Calculated properties

crystal & symmetry & theory & elastic constant (C11) [GPa] & elastic constant (C12) [GPa] & elastic constant (C13) [GPa] & elastic constant (C33) [GPa] & elastic constant (C44) [GPa] & elastic constant (C14) [GPa] \\
\hline
Sr6Ru3O14 & P3 & DFT-r2SCAN & 100 & 34.3 & 47.6 & 53.8 & 32.0 & 3.6 \\